{"compound": "YIn11N12(110)", "space_group": "Cm", "method": "r²SCAN+rVV10", "specific surface energy [J m-2]": 1.67}
{"compound": "PbS5", "space_group": "P21/m", "system": "(102) surface", "method": "r²SCAN+rVV10", "specific surface energy [J m-2]": 0.22}
{"compound": "HfSn2S4(101)", "space_group": "Pnma", "method": "r²SCAN+rVV10", "specific surface energy [J m-2]": 0.34}
{"compound": "CoIr2S4(210)", "space_group": "Fd-3m", "method": "r²SCAN+rVV10", "remark": "may be polar", "specific surface energy [J m-2]": 1.50}